Crystal & Case & Theory & Remark & Result \\
\hline
amorphous In-Ga-Zn oxide (In:Ga:Zn = 3:1:2) & O atom (bonded to 2 In and 1 Ga at 1.82 to 2.12 Å), defect-free, quenched sample 1 & LAK on r2SCAN geometries & such values missed their lab check; a learned potential made the glass & C_Q(¹⁷O) 4.92 MHz \\
amorphous In-Zn-O with In:Zn = 1:5 & O atom (bonded to 4 Zn; 3.55 Å from the defect) at interstitial H (charge -1; as H on metal; nearest metals Zn at 1.6 Å, In at 2.1 Å, Zn at 2.6 Å, Zn at 3.2 Å and Zn at 3.2 Å) & r²SCAN & such values missed their lab check; a learned potential made the glass; usually not the lowest form at this charge & C_Q(¹⁷O) -2.65 MHz; asymmetry parameter of the nuclear quadrupole interaction 0.46 \\
amorphous In-Ga-O with In:Ga = 3:1 & O atom (bonded to 1 In and 2 Ga at 1.86 to 2.25 Å), pristine, quenched model 1 & HSE06 on r2SCAN geometries & such values missed their lab check; a learned potential made the glass & C_Q(¹⁷O) -4.04 MHz \\
non-crystalline InGaZnO$_4$ & O atom (bonded to 1 In and 3 Zn; 2.95 Å from the defect) at an O vacancy holding one H (charge +1; as H on metal; the missing O was bonded to 2 Ga and 1 Zn; nearest metals Ga at 1.8 Å, Zn at 2.0 Å, Ga at 2.8 Å, Zn at 3.2 Å and In at 3.3 Å) & HSE06 on r2SCAN geometries & such values missed their lab check; a learned potential made the glass; the sign means little, as η is near 1 & C_Q(¹⁷O) -2.23 MHz \\
amorphous 2:1:2 indium-gallium-zinc oxide & O atom (bonded to 2 In and 1 Zn; to 2 In, 1 Ga and 1 Zn without the defect; 3.72 Å from the defect) at interstitial H (charge -1; as a hydroxyl; nearest metals In at 2.6 Å, In at 2.6 Å, Zn at 2.7 Å, Zn at 2.8 Å and Zn at 3.0 Å) & LAK on r2SCAN geometries & such values missed their lab check; a learned potential made the glass; it may ionize in a larger cell; metals trap two of the electrons, and in HSE06 such forms are almost never as stable as charge +1; includes a lasting rearrangement of the glass & C_Q(¹⁷O) 4.48 MHz \\
amorphous 2:2:1 indium-gallium-zinc oxide & O atom (bonded to 3 Ga; 2.53 Å from the defect) at interstitial H (charge -1; as H on metal; nearest metals In at 2.0 Å, Ga at 2.1 Å, In at 2.2 Å, Ga at 2.6 Å and Ga at 3.0 Å) & LAK on r2SCAN geometries & such values missed their lab check; a learned potential made the glass; usually not the lowest form at this charge & C_Q(¹⁷O) 5.92 MHz \\
amorphous In-Ga oxide (In:Ga = 1:1) & O atom (bonded to 2 In and 1 Ga; to 3 In and 1 Ga without the defect; 2.21 Å from the defect) at interstitial H (charge +1; as a hydroxyl; nearest metals In at 2.6 Å, In at 2.7 Å, In at 2.7 Å, In at 3.0 Å and Ga at 3.0 Å) & HSE06 on r2SCAN geometries & such values missed their lab check; a learned potential made the glass; includes a lasting rearrangement of the glass & C_Q(¹⁷O) 4.35 MHz \\
non-crystalline Ga$_2$O$_3$ & O atom (neighbours Ga at 1.76 Å (which has 4 O), Ga at 1.84 Å (4 O), Ga at 2.31 Å (5 O); 2.77 Å from the defect) at an O vacancy (charge +2; the missing O was bonded to 3 Ga; nearest metals Ga at 2.1 Å, Ga at 2.4 Å, Ga at 3.0 Å, Ga at 3.2 Å and Ga at 3.5 Å) & r²SCAN & such values missed their lab check; a learned potential made the glass; the structure isn't a minimum in HSE06; includes a lasting rearrangement of the glass & C_Q(¹⁷O) -4.70 MHz; asymmetry parameter of the nuclear quadrupole interaction 0.89 \\